Computed values

- hydroxylated m-HfO2(-111) with terminal and bridging OH coverages of 2.3 and 2.3 nm⁻², surface Hf atom (bonded to 6 O, and to O of the adsorbate; 2.0 Å below the adsorbate-free surface's top heavy atom) beside reacted COS (turned into CHO2S (with OH from the slab, on Hf)), adsorbed at an areal density of 0.76/nm²: PBEsol ΔSCF on r2SCAN+rVV10 geometries (remark: its lab check passed, but had no case like this; its calibration, in a metal, may not carry over; other products may be lower; less sure for a transition metal in a compound) binding energy E_b of the hafnium 4f7/2 level with respect to the vacuum level of the surface without adsorbates (calibrated to one measured line) 21.13 eV
- the reaction Co(CH3N(CH2)CH2CH2N(CH3)CH3)* → Co* + CH3N(CH2)CH2CH2N(CH3)CH3* on Co/Si-terminated CoSi2(110): r2SCAN+rVV10//rev-vdW-DF2 (remark: this method puts whole depositions too far uphill) ΔE_rxn (species adsorbed separately) -0.44 eV